{"formula": "Ru7Ge4", "sg": "Imm2", "xc": "r2SCAN", "ΔEf [eV atom⁻¹]": -0.05}
{"formula": "manganese iron gallium oxide (Mn6FeGaO2)", "sg": "No. 225", "xc": "HSE06", "remark": "doubtful: it includes the strain energy of another functional's geometry", "ΔEf [eV atom⁻¹]": -0.22}
{"formula": "Pb2SeTe", "sg": "No. 31", "xc": "LDA", "remark": "doubtful: it includes the strain energy of another functional's geometry", "ΔEf [eV atom⁻¹]": -0.40}
{"formula": "GeTeS4", "sg": "No. 10", "xc": "r2SCAN+rVV10", "remark": "doubtful: it includes the strain energy of another functional's geometry", "ΔEf [eV atom⁻¹]": -0.12}
{"formula": "cadmium tin zinc oxide (CdSn2ZnO4)", "sg": "No. 44", "xc": "r2SCAN+D3(BJ)", "ΔEf [eV atom⁻¹]": -1.23}
{"formula": "CuAsS4", "sg": "No. 12", "xc": "r2SCAN+D3(BJ)", "ΔEf [eV atom⁻¹]": 0.01}
{"formula": "TaAg3Al2", "sg": "P63/mmc", "xc": "HSE06", "ΔEf [eV atom⁻¹]": 0.09}
{"formula": "lanthanum iridium germanide (LaIrGe2)", "sg": "No. 63", "xc": "r2SCAN", "ΔEf [eV atom⁻¹]": -0.89}